{"compound": "Ag8As", "space_group": "I4/mmm", "method": "GGA-PBEsol", "C33 [GPa]": 129.9, "C44 [GPa]": 47.55, "polycrystalline Poisson's ratio ν (Hill average)": 0.390, "polycrystalline longitudinal sound velocity [km/s]": 3.845, "aggregate shear-wave velocity VS [km/s]": 1.635, "θD from the mean sound velocity [K]": 214.7}
{"compound": "Sr3Ta2TiO9", "space_group": "P-3m1", "method": "HSE06 hybrid DFT", "C33 [GPa]": 298.9, "C44 [GPa]": 118.8, "polycrystalline Poisson's ratio ν (Hill average)": 0.277}